With r2SCAN meta-GGA, we obtain for the fcc Al(111) / 8 N atoms per nm² / fcc Al(111) junction (listed from the bottom up, close-packed rows parallel, the two leads aligned) (remark: this method missed its lab check; an idealized interface; the parted faces rebuild) a smallest work of separation among the possible fracture planes of 1.56 J/m^2.
Calculations on one Kr atom in porous OSG (SiCOH) network of composition Si27C18O45H54 with three Si atoms for every two methyl groups (TS geometry at one supercell's bottleneck, centred 2.49 Å from the nearest atom of the empty host, with a closest Kr–H contact of 2.95 Å) with r²SCAN+rVV10 (remark: the glass is a bond-switching model) yield a highest harmonic frequency of the guest (host atoms fixed) of 80 cm-1 and a 2nd highest harmonic frequency from the guest-only partial Hessian of 40 cm-1.
Calculations on bulk solid Mn(CO)5H (4 formula units per primitive cell of the C2/c molecular crystal) with rev-vdW-DF2 yield a density of 1.819 g/cm3, a lattice repeat distance along the unique axis of 6.219 Å and a lowest Γ-point optical phonon wavenumber of 21 cm-1.
Calculations on a loss peak (mostly the antisymmetric deformation of CH3 bonded to N) in the infrared difference spectrum (after less before, reacting groups only, field normal to the surface, 20 cm-1 line width) of the step NMe2* + H* → HNMe2 (earlier: HNMe2 dissociates at a bond to H) on clean (0001) surface of ruthenium (1.0 nm² surface cell) with r²SCAN+rVV10 (remark: not checked against measurements; the product may have lower forms) yield an IR int. loss (normalized per cell, height-matched single line) of 1.1 km/mol.